wolframite-type nickel molybdate
functional: GGA-PBEsol
remark: not the ground state
computed energy of the lowest unoccupied state relative to the highest occupied state: 0.097 eV

Mn1 Ni3 (P63/mmc, no. 194), substitutional Co on the Mn site, 1-in-6 replacement
functional: r2SCAN+rVV10
ΔE_sub: 0.6 eV

Mg1 Te4 Y2 (C2/m, no. 12), (010) surface plane, slab thickness = 4.3 Å
functional: GGA-PBEsol
surface energy: 0.4 J/m^2

C4 Ca1 Cd1 N4 S4 (C2, no. 5)
functional: r2SCAN meta-GGA
remark: doubtful: the cell and its end members may not have kept one structure
ΔH_mix relative to CaC2N2S2 (C2/c) and CdC2N2S2 (C2/c): 6.637 meV per atom

ilmenite-type zinc metastannate (R-3, no. 148), substitutional Au on the Sn site, 1-in-8 replacement
functional: r2SCAN meta-GGA
total spin moment ms of the cell: 1 μB
maximum site-projected spin moment: 0.353 μB

Au2 In1 Sn1 (Pmmn, no. 59), (100) surface plane, slab thickness = 8.5 Å
functional: r2SCAN+SOC
computed energy gap: 0.0 eV

Bi4 Hf1 Zr3 (Pmmn, no. 59), substitutional As on the Bi site (site 1 of 3), 1-in-16 replacement
functional: r2SCAN meta-GGA
unit cell dimension a: 5.569 Å
b-axis length: 11.13 Å
unit-cell edge length c: 6.617 Å
mean distance between the dopant and its 10 nearest neighbours: 3.362 Å
relative change in volume per atom: -0.863 %

Cs2 F6 Na1 W1 (Fm-3m, no. 225), neutral native Na interstitial, 30-atom simulation cell
functional: r2SCAN-L
remark: doubtful: the average over energy may be far from the value at the Fermi level itself, and can even change the other way
near-Fermi-level density of states (DOS, window half-width ≈ 0.4 eV): 0.762 states/eV per atom